Computed values

BiSbSeTe2, sheet
functional: HSE06@PBE
calculated VBM–CBM gap: 1.20 eV

Al12AgNiRh2 (I4/mmm)
functional: DFT-PBEsol
density of states N(E) averaged over approximately EF ± 0.4 eV: 0.360 states/eV per atom

ZnTiO3 (Imma)
functional: CHGNet 0.3.0 (machine-learned potential)
wavenumber of the lowest-lying optical phonon at the Brillouin zone centre (negative if imaginary): -223.5 1/cm

Ta2W2Se7Te (Pm)
functional: DFT (LDA)
remark: doubtful: it includes the strain energy of another functional's geometry
ΔHf: -0.64 eV/atom